InGa3Al4Se8 (P3m1) by rev-vdW-DF2 → volume 26 Å³/atom
TiCaP2O8 (No. 12) by HSE → calculated band gap 4.2 eV
Cu2NbTi3 (No. 123), +1.2% biaxial strain in the (100) plane by GGA-PBEsol → lattice constant c 9.078 Å, density 6.755 g/cm³, mean distance to the nearest neighbour 2.672 Å, shortest distance from Ti to its first shell of neighbours 2.643 Å, longest distance from Ti to its first shell of neighbours 3.197 Å, strain normal to the (100) plane -2.475 %
In2Pd4GdMg (No. 166) by mBEEF → density of states within about 0.2 eV of the Fermi level 0.362 states/eV per atom, spin polarisation near the Fermi level 3.81 %, largest spin moment on one atom 6.912 μB
ZrAu4 (I4/m), +2% biaxial strain in the (001) plane by rev-vdW-DF2 → density of states within about 0.2 eV of the Fermi level 0.362 states/eV per atom, energy relative to the unstrained cell 3.622 meV/atom, mean in-plane stress, positive in tension 1.644 GPa
Pt4GeSi (No. 123) by PET-OMat-S (machine-learned potential) → formation energy -0.6 eV/atom
Pb4CdZn3As6Sb2 (No. 1) by GGA-PBEsol → formation energy 0.1 eV/atom
BaSiO3 (P212121), +2.4% biaxial strain in the (001) plane, other dimensions held by r²SCAN → median energy of the optical transitions 11.74 eV, energy relative to the unstrained cell 7.980 meV/atom, mean in-plane stress, positive in tension 3.482 GPa